{"formula": "single Fe atom adsorbed at the B step edge (triangular microfacet) of Ir(111)", "xc": "r2SCAN+rVV10", "remark": "this method missed its lab check on metal adatoms; the program warned about an electronic state", "adatom adsorption energy at the lower step edge, referenced to the isolated atom (negative if bound) [eV]": -5.408}
{"formula": "the reaction H2* + Cl* → HCl* + H* on Hf/N-terminated HfN(100)", "xc": "r2SCAN+rVV10//rev-vdW-DF2", "remark": "the same calculation in rev-vdW-DF2 missed its lab check; freeing the products takes more than this barrier; the path's real top is probably higher; probably too high; only an estimate, as no saddle converged; a reactant or product has no intact minimum", "E_act vs. separately adsorbed reactants [eV]": 1.98}
{"formula": "WSi2", "sg": "I4/mmm", "case": "0.2 at.% excess W", "xc": "r2SCAN + transition-state theory with r2SCAN vibrations", "remark": "this method missed its lab check on diffusion in compounds; may not be converged with the cell's size; a lower path may exist", "local Arrhenius slope −kB ∂ln D/∂(1/T) at 300 °C for net-transport, non-tracer D of Si along c [eV]": 1.95, "log10 of the mass-transport (non-tracer) diffusion coefficient of Si along the c axis in cm²/s at 100 °C": -28.6, "log10 of the mass-transport (non-tracer) diffusion coefficient of Si along the c axis in cm²/s at 300 °C": -19.4, "log10 of the mass-transport (non-tracer) diffusion coefficient of Si along the c axis in cm²/s at 400 °C": -16.9, "Arrhenius pre-exponential term for net Si transport diffusivity along [001], not tracer diffusivity [cm²/s]": 0.005, "activation volume ΔV* of the net-transport diffusion coefficient of Si along c (not the tracer coefficient) [atomic volumes]": 0.87}
{"formula": "bare TiO₂ anatase (101) surface", "case": "F atom (in C5HF6O2; bonded to C; one of 6 alike) of reacted hexafluoroacetylacetone (enol) (split into C5HF6O2 (on Ti) and H (on O)), coverage 0.86 per nm²", "xc": "r2SCAN ΔSCF on r2SCAN+rVV10 geometries", "remark": "not checked against measurements; other products may be lower", "core-level F 1s binding-energy shift relative to F bonded to C in gaseous Hhfac, a mean over 6 such atoms [eV]": -1.07, "initial-state part of the F 1s shift (relative to F bonded to C in gaseous Hhfac, a mean over 6 such atoms) [eV]": -0.07, "final-state (screening) part of the F 1s shift (relative to F bonded to C in gaseous Hhfac, a mean over 6 such atoms) [eV]": -1.00}
{"formula": "indium zinc oxide (amorphous, 2 In per 1 Zn)", "case": "O atom (bonded to 1 In and 2 Zn at 1.91 to 2.14 Å), defect-free, quenched sample 3", "xc": "DFT (r2SCAN)", "remark": "such values missed their lab check; a learned potential made the glass", "¹⁷O QCC (C_Q) [MHz]": 2.41, "electric field gradient asymmetry parameter": 0.42}
{"formula": "a 2-atom Zn cluster on bare β-Si3N4(0001)", "case": "lowest flat-lying form", "xc": "r2SCAN+rVV10", "remark": "the surface is metastable, as it has a lower form; the flat form isn't level", "r_min(Zn-Zn) within the cluster [Å]": 3.00, "shortest bond length to surface N [Å]": 1.99, "Σq_Bader over the cluster atoms [e]": 1.61, "net spin magnetisation of the cluster by Hirshfeld partitioning [μB]": 0.1, "adhesion energy of the cluster to the support, without cluster relaxation energy (positive = attractive) [eV]": 3.58}
{"formula": "otherwise adsorbate-free GaP(110)", "case": "reaction PH3(g) + Cl* → PH2* + HCl(g) (exchange with a surface group; the molecule's H atom bonds to the surface group's Cl atom, and the rest of the molecule stays on the surface) at a surface Ga atom, a neighbouring P bears H, 1.25 nm² cell", "xc": "HSE06-D3(BJ)//r2SCAN+rVV10", "remark": "its k-points omit Γ, so the gap may be too wide; the saddle may be that of another motion", "calculated E_gap (thin slab, incl. surface states, TS) [eV]": 2.35}
{"formula": "gallium zinc oxide (amorphous, 2 Ga per 1 Zn)", "case": "H atom (neighbours Ga at 1.67 Å (which has 4 O), Zn at 1.86 Å (4 O); nearest O at 2.43 and 2.50 Å) at an O vacancy holding one H (charge 0; as H on metal; the missing O was bonded to 2 Ga and 2 Zn; nearest metals Ga at 1.8 Å, Ga at 2.0 Å, Zn at 2.1 Å, Zn at 2.7 Å and Zn at 2.8 Å)", "xc": "LAK on r2SCAN geometries", "remark": "a learned potential made the glass; this form is never the stable one in HSE06", "l = 0 component of the spin population in the atom's PAW augmentation sphere [electrons]": 0.040}
{"formula": "reaction Ni(CH3N(CH2)CH2CH(CH3)O)(dmap)* → Ni(dmap)* + CH3N(CH2)CH2CH(CH3)O* on Ni(111)", "case": "dmap: 1-dimethylamino-2-propoxide", "xc": "optB88-vdW//rev-vdW-DF2", "remark": "the same calculation in rev-vdW-DF2 missed its lab check; the barrier may be too low, as DFT didn't follow the whole path", "activation barrier relative to the adsorbed reactant [eV]": 0.74}
{"formula": "Ga₂O₃ in the amorphous phase", "case": "O atom (bonded to 3 Ga; 3.38 Å from the defect) at an O vacancy holding one H (charge -1; as H on metal; the missing O was bonded to 3 Ga; nearest metals Ga at 1.6 Å, Ga at 1.9 Å, Ga at 2.1 Å, Ga at 3.2 Å and Ga at 3.4 Å)", "xc": "DFT (r2SCAN)", "remark": "such values missed their lab check; a learned potential made the glass; metals trap two of the electrons", "¹⁷O QCC (C_Q) [MHz]": 5.71, "electric field gradient asymmetry parameter": 0.69}
{"formula": "rearranged form of amorphous SiO2 with OH, then modified (added HCl: 0.7 per nm²)", "case": "recoil ejection of H from the surface, kick along the outward normal to the H atom and not to its ligands, which has 1 H-Cl bond to the surface or its ligands and lies 0.71 Å below the highest atom, 1.45 nm² cell at 0 K", "xc": "RPBE on r2SCAN geometries", "remark": "not checked against measurements; a learned potential made the glass", "vertical dissociation energy for removing a neutral hydrogen atom at fixed geometry [eV]": 4.57}
{"formula": "splitting of the Sn–N bond of Sn(OH)₃-NHSn(OH)₃ (a molecular model of the oxidised surface of tin nitride) on reaction with H₃PO₄ in water", "case": "3 further explicit waters, etchant at 1 mol/L, a path on which the metal first binds the new group", "xc": "LC-ωPBE-D3(BJ)/SMD//B3LYP-D4", "remark": "this method missed its lab check; the change with temperature is unreliable; rough, as its top isn't a saddle; the metal has fewer neighbors than in many solids, so may react far more easily than its film; the metal may hold too few waters; ωB97M-V's barriers on metals are below measured ones; forms with a further bridge, which can be much lower, were left out", "base-10 logarithm of the per-bond Eyring rate in s⁻¹ at 80 °C and an etchant concentration of 1 mol L⁻¹": 2.3, "base-10 logarithm of the per-bond Eyring rate in s⁻¹ at 160 °C and an etchant concentration of 1 mol L⁻¹": 4.2}
{"formula": "the reaction Al(CH3)3* + RuF5* → Al(CH3)3F* + RuF4* on Ru(0001)", "xc": "harmonic transition-state theory on rev-vdW-DF2", "remark": "this method missed its lab check on barriers; a bond is so stretched that an adsorbate may be little more than its pieces; a pose with a barely broken bond is lower; a lower path, on which other bonds change too, may exist; the barrier may be far too high, as the top wasn't joined to the reactant; no saddle, as the path falls straight to the products; further bonds break past the saddle", "log10(k_rev/s⁻¹) at 300 °C, per site at unit coverages": -7.6}
{"formula": "rutile GeO2 (P42/mnm) with F on 2.08% of the O sites (1.5×10²¹ cm⁻³)", "case": "periodic array of neutral dopants, at the undoped r2SCAN lattice, no spin-orbit coupling", "xc": "DFT (r2SCAN)", "remark": "not checked against measurements", "Fermi energy EF above the conduction-band minimum (CBM) [eV]": 1.261}
{"formula": "a Si dangling bond (backed by three Si) near the interface of HfO2 on Si(001)", "case": "0.7 Å into the Si from interface 2, the lower (001) face of Si against HfO2, total charge -1, reaction: Si-H + H in a bond of the channel → bare Si + H2", "xc": "HISS + transition-state theory with a kT/h prefactor", "remark": "one path at one site in one model; the atom ends bonded to another, not bare; only one step of a longer route, starting from an intermediate; the products have a lower arrangement; the same calculation in HSE06 missed its lab check", "log10 of the backward rate constant in s⁻¹, including ZPE correction, at 125 °C": 2.2, "log10 of the backward rate constant in s⁻¹, including ZPE correction, at 400 °C": 6.8}
{"formula": "single Au adatom on monolayer MoSe₂", "xc": "transition-state theory on PBEsol with r2SCAN+rVV10's prefactor", "remark": "the same calculation in r2SCAN+rVV10 missed its lab check on barriers; the search for paths was incomplete; only a scale, as the barrier is under 3 kT", "hop frequency per pathway in the easiest direction at 100 °C [s⁻¹]": 1.1e+10, "hop frequency per pathway in the easiest direction at 250 °C [s⁻¹]": 2.5e+10, "hop frequency per pathway in the easiest direction at 400 °C [s⁻¹]": 4e+10}
{"formula": "GeSe₂ glass", "case": "reaction Ge-Se + NH3 → Ge-NH2 + H-Se of one molecule with one Ge-Se bond, at one 2.35 Å bond picked as typical, with the attacked Ge bonded to 4 Se, and the leaving Se to 2 Ge at an angle of 107° to the bond", "xc": "r2SCAN+rVV10", "remark": "barely checked against measurements; a learned potential made the glass; probably about 0.2 eV too low, to judge by coupled cluster on molecules; the highest of 2 saddles", "relative TS energy ΔETS (w.r.t. the gas-phase reactant and guest-free glass) [eV]": 1.17, "Ea (from the molecule's lowest state next to the bond) [eV]": 1.31}
{"formula": "borophosphosilicate glass with three B and two P to 14 Si (modelled as Si28B6P4O75)", "case": "reaction P-O + CH3OH → P-OCH3 + H-O of one molecule with one P-O bond, lowest found in a search over such bonds", "xc": "rev-vdW-DF2 on r2SCAN+rVV10 geometries", "remark": "the same calculation in r2SCAN+rVV10 missed its lab check on reaction energies; the glass is a bond-switching model", "E(product) − E(empty glass) − E(free molecule) [eV]": -0.67}
{"formula": "H_i in a-In-Si-O (In:Si = 5:1)", "case": "mean over sites", "xc": "DD-PBE0", "remark": "a learned potential made the glass; not checked against measurements; in r2SCAN it would probably ionise first at some sites", "minimum one-step diffusion barrier for H hopping between metal neighbors in the -1 charge state [eV]": 0.78}
{"formula": "silicon-I", "case": "Sn–Ni defect pair (Sn_Si–Niᵢ), net spin 1 μB at charge +1 and 0 μB at charge 0", "xc": "HISS + one-dimensional multiphonon theory with HSE06 coupling", "remark": "the pair isn't bound at some charges; such values missed their lab check badly, and real capture can be far faster", "direct nonradiative multiphonon hole capture cross section at T = 300 K, initial charge state 0 [cm²]": 7.5e-17}
{"formula": "bare Cu(100)", "case": "reaction H2O → OH* + H* (dissociative adsorption), 1.01 nm² cell", "xc": "r2SCAN+rVV10", "remark": "not checked against measurements", "precursor-state adsorption energy before reaction (negative = bound) [eV]": -0.49, "reaction energy from separated reactants to product [eV]": -0.66, "best-site reaction energy, separated reactants to product (best of the sites found) [eV]": -0.81}
{"formula": "unsupported (001) nanosheet comprising 2 cationic layers of t-HfO₂ (P42/nmc)", "case": "indexed on a 3.6 × 3.6 × 5.2 Å cell, with 2 H2O taken up on each face per 25 Å² cell", "xc": "r2SCAN on r2SCAN+rVV10 geometries", "remark": "not checked against measurements; it may have no barrier to the lower form; sensitive to the arrangement of H; only metastable", "magnitude of the vacuum-level step across the film [eV]": 0.49}
{"formula": "In₂O₃ in the amorphous phase", "case": "O atom (bonded to 4 In; 2.94 Å from the defect) at an O vacancy holding one H (charge +1; as H on metal; the missing O was bonded to 4 In; nearest metals In at 1.9 Å, In at 2.2 Å, In at 2.2 Å, In at 2.7 Å and In at 3.4 Å)", "xc": "DFT (r2SCAN)", "remark": "not checked against measurements; a learned potential made the glass; without the cell's charged background, about 0.2 eV higher per unit of positive charge; with the core hole its sign may differ", "O 1s binding energy shift in the initial-state approximation, relative to the O mean in the pristine film [eV]": 0.17, "ΔEB(O 1s, initial state) with respect to the same site in the defect-free cell [eV]": 0.02}
{"formula": "short-circuited Pt/PbTiO₃/Pt heterostructure (tetragonal P4mm film, all layers (001)-oriented)", "case": "17 cation planes thick, ending in PbO, fcc Pt strained to fit the film, abrupt single-domain model, with Ba in place of all the outermost cations at its top interface, polarized toward the top interface", "xc": "r2SCAN+rVV10", "remark": "not checked against measurements; carriers spilled into the film in r2SCAN+rVV10, so barriers and fields reflect a pinned band edge, not the interface", "normal component of the electric field within the film (negative if directed against the polarisation) [MV/cm]": -3.8}
{"formula": "4H-silicon carbide", "case": "Os dopant on a Si site (Os_Si), 4H polytype, charge +1, spin 1/2, on the quasi-cubic site of Si, about Cs symmetry, nucleus: C with 3 Si at 1.90 Å and 1 Os at 1.97 Å, 1.97 Å from the atom with the most spin", "xc": "r2SCAN on HSE06 geometries", "atomic spin population (Voronoi partitioning) [electrons]": 0.031}
{"formula": "WO₃ (tungsten trioxide)", "sg": "No. 14", "case": "As dopant on an O site (As_O), on the 4e site with 2 W neighbours at a mean 1.91 Å", "xc": "r2SCAN with HSE06 band edges", "remark": "a lower state may be missing; a further charge may be stable; this method missed its lab check", "most positive thermodynamically stable charge state [e]": 7}
{"formula": "isolated Cu adatom at the A step of stepped Zr(0001) (square microfacet)", "xc": "r2SCAN+rVV10", "remark": "this method missed its lab check on metal adatoms; the slab's magnetism may be an artefact", "adatom adsorption energy at the lower step edge, referenced to the isolated atom (negative if bound) [eV]": -4.371}
{"formula": "gaseous V(C5H5)2", "case": "from the crystal with space group P21/c, 2 formula units per primitive cell", "xc": "rev-vdW-DF2", "lowest harmonic frequency [cm-1]": 14}
{"formula": "bare Ge(001)-2×1 surface", "case": "reaction NH3(g) → NH2* + H* (dissociative adsorption; NH2 goes to the Ge atom and H to the Sn atom) at the two atoms of one dimer (bare Ge and bare Sn), 2.56 nm² cell", "xc": "transition-state theory on rev-vdW-DF2//r2SCAN+rVV10", "remark": "r2SCAN+rVV10 missed its lab check on barriers", "log₁₀ of the rate of crossing the barrier from the gas, per free site, in s⁻¹, at p = 1 Torr and T = 300 °C": -3.5, "log₁₀ of the rate of crossing the barrier from the gas, per free site, in s⁻¹, at p = 1 Torr and T = 400 °C": -2.6, "log₁₀ of the rate of crossing the barrier from the gas, per free site, in s⁻¹, at p = 1 Torr and T = 500 °C": -2.0, "log10 of the rate coefficient in s⁻¹ for crossing the barrier out of the adsorbed state at 300 °C": -1.1, "log10 of the rate coefficient in s⁻¹ for crossing the barrier out of the adsorbed state at 400 °C": 0.9, "log10 of the rate coefficient in s⁻¹ for crossing the barrier out of the adsorbed state at 500 °C": 2.4}
{"formula": "indium gallium oxide (amorphous, 1 In per 2 Ga)", "case": "Ga atom (bonded to 4 O; 3.92 Å from the defect) at interstitial H (charge -1; as H on metal; nearest metals In at 1.7 Å, In at 2.3 Å, Ga at 3.0 Å, In at 3.1 Å and Ga at 3.1 Å)", "xc": "DFT (r2SCAN)", "remark": "not checked against measurements; a learned potential made the glass; usually not the lowest form at this charge; without the cell's charged background, about 0.2 eV higher per unit of positive charge; with the core hole its sign may differ", "Ga 1s binding energy shift in the initial-state approximation, relative to the Ga mean in the pristine film [eV]": -0.11, "ΔEB(Ga 1s, initial state) with respect to the same site in the defect-free cell [eV]": -0.06}
{"formula": "conversion of gaseous Nb(CH₃O)₅ + 2 SiCl₄ + 3/2 H₂ into solid NbSi₂ and gaseous 5 HCHO + 8 HCl", "xc": "RPBE//rev-vdW-DF2", "remark": "this method missed its lab check, putting depositions too far uphill", "E_elec(products) − E_elec(reactants) [eV]": 11.98, "free energy of reaction, ΔGr, at 200 °C and a partial pressure of 1 bar for each gas [eV]": 5.22, "free energy of reaction, ΔGr, at 300 °C and a partial pressure of 1 bar for each gas [eV]": 4.02, "free energy of reaction, ΔGr, at 400 °C and a partial pressure of 1 bar for each gas [eV]": 2.82}
{"formula": "clean InP(110)", "case": "etch step (*F)(*P)(*PF)2InF2 → the surface without it + InF3(g) (InF3 leaving; once the site has reacted with 3 F2), 1.47 nm² cell", "xc": "HSE06-D3(BJ)//r2SCAN+rVV10", "remark": "not checked against measurements; a lower path may exist; it's only for a move to another site; the saddle may be that of another motion", "kinetic barrier [eV]": 0.74, "reverse barrier from an intermediate [eV]": 0.69}